According to transition-state theory on optB88-vdW//r2SCAN+rVV10, the reaction MoF4(μ-O)* + H2 → MoHF3(μ-O)* + HF on Si(100)-(2×1), with one H on each dimer atom, carrying the product of MoOF4 → MoOF4* (with new covalent bonds, with further changes of bonds) (A = 1.18 nm², P = 10 Pa) (remark: not checked against measurements; a higher saddle may lie on the way; other bonds change too; the precursor's own reaction is doubtful; the saddle may be that of another motion) has an Arrhenius activation energy for reaction from the adsorbed state (250 °C) of 0.80 eV, a log10 of the forward rate constant from the adsorbed state (s⁻¹) at 250 °C of 6.0, a lg(k_rev/s⁻¹), T = 250 °C of 12.7 and a log10 of the reactive sticking coefficient at 250 °C of -8.2.